According to transition-state theory on optB88-vdW//r2SCAN+rVV10, tris(acetylacetonato)ruthenium adsorbed on a full inhibitor layer of butanethiol (bound by BuSH → C4H9S* + ½ H2; 5.7 per nm²), less one molecule per cell, on Ru(0001) (clean surface) (lateral cell area 1.57 nm², under 10 Pa of gas) (remark: not checked against measurements; with estimated vibrations) has a base-10 logarithm of the equilibrium fractional coverage of the intact adsorbate at 250 °C, without reactions of -3.7. At the transition-state theory on rev-vdW-DF2//r2SCAN+rVV10 level, MoCl5 adsorbed on a full inhibitor layer of butanethiol (bound by BuSH → C4H9S* + ½ H2; 5.0 per nm²) on Mo(110) with a (2×1) array of threefold-coordinated O adatoms at a coverage of 0.5 ML (lateral cell area 1.82 nm², under 10 Pa of gas) (remark: not checked against measurements; each molecule is taken to wait as the bound ion; the adsorbed precursor is ionized, so this holds only at about one per cell; with estimated vibrations) shows a base-10 logarithm of the equilibrium fractional coverage of the intact adsorbate at 400 °C, without reactions of -4.0. According to transition-state theory on rev-vdW-DF2//r2SCAN+rVV10, bis(acetylacetonato)dicarbonylruthenium adsorbed on a full inhibitor layer of bis(dimethylamino)dimethylsilane (bound by SiMe2(NMe2)2 → SiC4H12N* + C2H6N*; 1.1 per nm²), less one molecule per cell, on bare TiN(100) (1.78 nm² cell, gas at 10 Pa) (remark: not checked against measurements; with estimated vibrations) has a base-10 logarithm of the equilibrium fractional coverage of the intact adsorbate at 250 °C, without reactions of 0.0. According to transition-state theory on HSE06-D3(BJ)//r2SCAN+rVV10, MoO2Cl2 adsorbed on a full inhibitor layer of 3-hexyne (bound by hexyne + H* → C6H11*; 2.5 per nm²), less one molecule per cell, on amorphous HfO$_2$ with 6.7 OH/nm² (lateral cell area 1.19 nm², under 10 Pa of gas) (remark: not checked against measurements; one patch of a glass that a learned potential made; with estimated vibrations) has a base-10 logarithm of the equilibrium fractional coverage of the intact adsorbate at 400 °C, without reactions of -6.5. At the transition-state theory on rev-vdW-DF2//r2SCAN+rVV10 level, MoO2Cl2 adsorbed on a full inhibitor layer of ethanol (bound by EtOH + OH* → C2H5O* + H2O; 3.4 per nm²) on amorphous MoO$_3$ with 4.1 OH/nm² (model of the native oxide on Mo) (lateral cell area 1.46 nm², under 10 Pa of gas) (remark: not checked against measurements; one patch of a glass that a learned potential made; with estimated vibrations) shows a base-10 logarithm of the equilibrium fractional coverage of the intact adsorbate at 400 °C, without reactions of -9.4. According to transition-state theory on optB88-vdW//r2SCAN+rVV10, Si2Cl6 adsorbed on a full inhibitor layer of butanethiol (bound by BuSH → C4H9S* + ½ H2; 6.1 per nm²) on bare W(110) (1.48 nm² cell, gas at 10 Pa) (remark: not checked against measurements; with estimated vibrations) has a base-10 logarithm of the equilibrium fractional coverage of the intact adsorbate at 400 °C, without reactions of -10.2. At the transition-state theory on r2SCAN+rVV10 level, HfCl4 adsorbed on a full inhibitor layer of 1,3-diisopropylimidazol-2-ylidene (bound by IiPr → IiPr*; 1.3 per nm²) on bare Cu(111) (1.48 nm² cell, gas at 10 Pa) (remark: not checked against measurements; it binds more strongly between the inhibitors; rates may be too high at low temperature; with estimated vibrations) shows a base-10 logarithm of the equilibrium fractional coverage of the intact adsorbate at 250 °C, without reactions of -8.2. At the transition-state theory on r2SCAN+rVV10 level, bis(ethylcyclopentadienyl)ruthenium adsorbed on a full inhibitor layer of aniline (bound by aniline → C6H6N* + H*; 2.7 per nm²) on bare amorphous Al2O3 (1.11 nm² cell, gas at 10 Pa) (remark: not checked against measurements; one patch of a glass that a learned potential made; with estimated vibrations) shows a base-10 logarithm of the equilibrium fractional coverage of the intact adsorbate at 250 °C, without reactions of -2.6. According to transition-state theory on rev-vdW-DF2//r2SCAN+rVV10, MoO2Cl2 adsorbed on a full inhibitor layer of aniline (bound by aniline → C6H6N* + ½ H2; 3.0 per nm²) on Rh(111) (clean surface) (lateral cell area 0.99 nm², under 10 Pa of gas) (remark: not checked against measurements; its electronic state is in doubt; r2SCAN+rVV10's magnetism here may be an artefact; with estimated vibrations) has a base-10 logarithm of the equilibrium fractional coverage of the intact adsorbate at 400 °C, without reactions of -7.3. According to transition-state theory on r2SCAN+rVV10, (1,3-cyclohexadiene)(methylcyclopentadienyl)iridium adsorbed on methylated amorphous SiO$_2$ with 2.8 Si-CH$_3$/nm² and 1.4 OH/nm² (model of SiOCH) (lateral cell area 1.45 nm², under 10 Pa of gas) (remark: not checked against measurements; one patch of a glass that a learned potential made; the slab may have a lower form) has a base-10 logarithm of the equilibrium fractional coverage of the intact adsorbate at 250 °C, without reactions of -7.1. According to transition-state theory on rev-vdW-DF2//r2SCAN+rVV10, (cyclopentadienyl)tris(dimethylamido)hafnium adsorbed on 4H-SiC(0001) with each outermost Si atom capped by a single OH (lateral cell area 0.98 nm², under 10 Pa of gas) (remark: not checked against measurements; on the hexagonally stacked one of this polytype's two terraces) has a base-10 logarithm of the equilibrium fractional coverage of the intact adsorbate at 250 °C, without reactions of -10.0. At the transition-state theory on optB88-vdW//r2SCAN+rVV10 level, tricarbonyl(trimethylenemethane)ruthenium adsorbed on a full inhibitor layer of butanethiol (bound by BuSH → C4H9S* + H*; 4.4 per nm²), less one molecule per cell, on clean (010) surface of orthorhombic NiSi (Pnma, b < a and b < c) (lateral cell area 1.13 nm², under 10 Pa of gas) (remark: not checked against measurements; a better pose may have been missed; the reference layer relaxed to a lower form; the slab has a lower form; with estimated vibrations) shows a base-10 logarithm of the equilibrium fractional coverage of the intact adsorbate at 250 °C, without reactions of -10.9. According to transition-state theory on r2SCAN+rVV10, dichlorobis(cyclopentadienyl)hafnium adsorbed on Co(0001) (clean surface) (lateral cell area 0.84 nm², under 10 Pa of gas) (remark: crowded by its periodic images; the adsorbed molecule has a nearly broken bond) has a base-10 logarithm of the equilibrium fractional coverage of the intact adsorbate at 250 °C, without reactions of 0.0. At the transition-state theory on rev-vdW-DF2//r2SCAN+rVV10 level, MoO2Cl2 adsorbed on a full inhibitor layer of aniline (bound by aniline → C6H6N* + ½ H2; 4.3 per nm²) on NiAl (110), bare (lateral cell area 0.92 nm², under 10 Pa of gas) (remark: not checked against measurements; it binds more strongly between the inhibitors; rates may be too high at low temperature; with estimated vibrations) shows a base-10 logarithm of the equilibrium fractional coverage of the intact adsorbate at 400 °C, without reactions of -10.8. At the transition-state theory on r2SCAN+rVV10 level, HfCl4 adsorbed on a full inhibitor layer of trimethoxy(propyl)silane (bound by Si(nPr)(OMe)3 + H* → SiC5H13O2* + CH4O; 2.0 per nm²) on a-WO$_3$ with 4.1 OH/nm² (W native oxide model) (lateral cell area 1.46 nm², under 10 Pa of gas) (remark: not checked against measurements; one patch of a glass that a learned potential made; with estimated vibrations) shows a base-10 logarithm of the equilibrium fractional coverage of the intact adsorbate at 250 °C, without reactions of -4.9. According to transition-state theory on optB88-vdW//r2SCAN+rVV10, HfCl4 adsorbed on a full inhibitor layer of acetic acid (bound by AcOH + OH* → C2H3O2* + H2O; 4.5 per nm²) on hydroxylated m-ZrO$_2$(-111) surface (4.5 bridging OH/nm²) (lateral cell area 1.33 nm², under 10 Pa of gas) (remark: not checked against measurements; the adsorbed precursor has a lower state, perhaps behind a barrier; with estimated vibrations) has a base-10 logarithm of the equilibrium fractional coverage of the intact adsorbate at 250 °C, without reactions of 0.0. At the transition-state theory on r2SCAN+rVV10 level, bis(ethylbenzene)molybdenum adsorbed on wurtzite CoO(0001) with 5.7 bridging OH per nm² (a model of cobalt's native oxide) (1.40 nm² cell, gas at 10 Pa) (remark: not checked against measurements) shows a base-10 logarithm of the equilibrium fractional coverage of the intact adsorbate at 250 °C, without reactions of -4.5.